PZT 50/50 (space group R3m, rhombohedral), Cr_{Ti} / DFT-HSE06 (remark: this charge state isn't settled) / dNN(Cr–O) at q = +2: 1.65 Å / off-centre displacement of the Cr atom at charge +2: 0.04 Å / dNN(Cr–O) at q = +1: 1.61 Å / off-centre displacement of the Cr atom at charge +1: 0.04 Å / dNN(Cr–O) at q = 0: 1.80 Å / off-centre displacement of the Cr atom at charge 0: 0.07 Å
rutile SnO2 (space group P42/mnm), Cr on Sn's site / DD-RSH-CAM (remark: this charge state isn't settled) / dNN(Cr–O) at q = +2: 1.88 Å / off-centre displacement of the Cr atom at charge +2: 0.16 Å / dNN(Cr–O) at q = +1: 1.88 Å / off-centre displacement of the Cr atom at charge +1: 0.10 Å / dNN(Cr–O) at q = 0: 1.94 Å / off-centre displacement of the Cr atom at charge 0: 0.00 Å
hafnium oxide (space group P4₂/nmc, tetragonal), Crᵢ / DD-RSH-CAM (remark: this charge state isn't settled) / dNN(Cr–O) at q = +6: 1.71 Å / dNN(Cr–O) at q = +5: 1.77 Å / dNN(Cr–O) at q = +4: 1.89 Å / dNN(Cr–O) at q = +3: 1.92 Å / dNN(Cr–O) at q = +2: 1.99 Å / dNN(Cr–O) at q = +1: 2.04 Å
wurtzite beryllium oxide (space group P6₃mc, hexagonal), Cr_{Be} / DFT-r2SCAN (remark: this charge state isn't settled) / dNN(Cr–O) at q = +2: 1.75 Å / off-centre displacement of the Cr atom at charge +2: 0.21 Å / dNN(Cr–O) at q = +1: 1.83 Å / off-centre displacement of the Cr atom at charge +1: 0.25 Å / dNN(Cr–O) at q = 0: 1.94 Å / off-centre displacement of the Cr atom at charge 0: 0.17 Å
alpha-tin monoxide, Cr_{Sn} / r2SCAN+rVV10 / dNN(Cr–O) at q = 0: 1.98 Å / off-centre displacement of the Cr atom at charge 0: 0.71 Å
zirconia (space group Pca2₁, orthorhombic), Crᵢ / DFT-HSE06 (remark: this charge state isn't settled) / dNN(Cr–O) at q = +6: 1.67 Å / dNN(Cr–O) at q = +4: 1.83 Å / dNN(Cr–O) at q = +3: 1.91 Å / dNN(Cr–O) at q = +2: 1.94 Å / dNN(Cr–O) at q = +1: 1.95 Å / dNN(Cr–O) at q = 0: 1.94 Å
quartz (silica) (space group P3₂21, trigonal), Crᵢ / DD-RSH-CAM / dNN(Cr–O) at q = -2: 1.98 Å / dNN(Cr–O) at q = -4: 1.95 Å
rhombohedral barium titanate, Cr_{Ba} / DFT-HSE06 / dNN(Cr–O) at q = 0: 2.02 Å / off-centre displacement of the Cr atom at charge 0: 1.26 Å
HZO (space group Cmmm, orthorhombic), Cr_{Hf} / DD-RSH-CAM / dNN(Cr–O) at q = +2: 1.96 Å / off-centre displacement of the Cr atom at charge +2: 0.10 Å / dNN(Cr–O) at q = -1: 2.04 Å / off-centre displacement of the Cr atom at charge -1: 0.00 Å / dNN(Cr–O) at q = -2: 2.13 Å / off-centre displacement of the Cr atom at charge -2: 0.00 Å
cubic scandium oxide (space group Ia3̄, cubic), Cr_{Sc}, lattice site of multiplicity 8 and Wyckoff letter a, bonded to 6 O, bond lengths averaging 2.12 Å / DD-RSH-CAM / dNN(Cr–O) at q = +3: 1.64 Å / off-centre displacement of the Cr atom at charge +3: 0.22 Å / dNN(Cr–O) at q = +1: 1.90 Å / off-centre displacement of the Cr atom at charge +1: 0.00 Å / dNN(Cr–O) at q = 0: 2.04 Å / off-centre displacement of the Cr atom at charge 0: 0.00 Å
ferroelectric lithium niobate, Cr_{Li} / DFT-HSE06 / dNN(Cr–O) at q = +5: 1.66 Å / off-centre displacement of the Cr atom at charge +5: 0.09 Å / dNN(Cr–O) at q = +4: 1.63 Å / off-centre displacement of the Cr atom at charge +4: 0.16 Å / dNN(Cr–O) at q = +3: 1.80 Å / off-centre displacement of the Cr atom at charge +3: 0.20 Å
α-alumina (space group R3̄c, rhombohedral), Crᵢ / DD-RSH-CAM / dNN(Cr–O) at q = +2: 1.97 Å / dNN(Cr–O) at q = +1: 2.04 Å / dNN(Cr–O) at q = 0: 2.10 Å
alpha-tellurium dioxide (space group P4₁2₁2, tetragonal), Cr_{Te} / DFT-HSE06 / dNN(Cr–O) at q = +2: 1.54 Å / off-centre displacement of the Cr atom at charge +2: 0.44 Å / dNN(Cr–O) at q = +1: 1.62 Å / off-centre displacement of the Cr atom at charge +1: 0.39 Å / dNN(Cr–O) at q = 0: 1.65 Å / off-centre displacement of the Cr atom at charge 0: 0.36 Å
ZnInGaO4 (space group R3m), Cr on Ga's site / DD-RSH-CAM / dNN(Cr–O) at q = +2: 1.65 Å / off-centre displacement of the Cr atom at charge +2: 0.04 Å / dNN(Cr–O) at q = +1: 1.79 Å / off-centre displacement of the Cr atom at charge +1: 0.02 Å / dNN(Cr–O) at q = 0: 1.92 Å / off-centre displacement of the Cr atom at charge 0: 0.03 Å
cuprous oxide (space group Pn3̄m, cubic), Cr_{Cu} / DD-RSH-CAM (remark: this charge state isn't settled) / dNN(Cr–O) at q = +3: 1.94 Å / off-centre displacement of the Cr atom at charge +3: 0.04 Å / dNN(Cr–O) at q = +1: 1.93 Å / off-centre displacement of the Cr atom at charge +1: 0.00 Å / dNN(Cr–O) at q = 0: 1.93 Å / off-centre displacement of the Cr atom at charge 0: 0.00 Å
cubic SrTiO3 (space group Pm-3m), Cr on Ti's site / DFT-r2SCAN / dNN(Cr–O) at q = +2: 1.82 Å / off-centre displacement of the Cr atom at charge +2: 0.01 Å / dNN(Cr–O) at q = 0: 1.90 Å / off-centre displacement of the Cr atom at charge 0: 0.00 Å / dNN(Cr–O) at q = -1: 1.97 Å / off-centre displacement of the Cr atom at charge -1: 0.00 Å